DFT results

In2Ga2TeS5 (space group Cm) was studied in BEEF-vdW, where its electron band mass equals 0.21 mₑ.
CdTe3Zn2 (space group Cmc2_1, No. 36) was studied in HSE06 hybrid DFT, where its electron band mass equals 0.11 mₑ.
Within r2SCAN+D4, ordered GaP0.8Sb0.2 (space group Imm2, No. 44) (remark: doubtful) is found to have an electron band mass of 0.30 mₑ.
Within DFT (PBEsol), CsRbLa2O4 (space group P-6m2) is found to have an electron band mass of 0.63 mₑ.